DFT-HSE06 run on O-vacancy–H complex near the interface of SiO2 on Si0.5Ge0.5(001) at its own relaxed lattice constant, d_int = 0.0 Å (in a-SiO2, from interface #1) (remark: one site in one model; a metastable level; this method missed its lab check) finished: +1/0 trap level above the Si0.5Ge0.5 valence band edge = 0.58 eV, 0/-1 trap level above the Si0.5Ge0.5 valence band edge = 0.17 eV
DFT-HSE06 run on a Si vacancy near the interface of pseudomorphic Si0.5Ge0.5 on Si(001), 2.0 Å into the Si from interface 1, at a site bonded to 4 Si (remark: one site in one model; a nearby site is lower; a lower state of another sort isn't counted; this method missed its lab check) finished: 0/-1 trap level above the Si0.5Ge0.5 valence band edge = 0.27 eV, EC − Et (0/-1, Si0.5Ge0.5) = 0.46 eV, (0/-1) charge transition level above the Si VBM = 0.78 eV, EC − Et (0/-1, Si) = 0.34 eV, -1/-2 trap level above the Si0.5Ge0.5 valence band edge = 0.34 eV, EC − Et (-1/-2, Si0.5Ge0.5) = 0.40 eV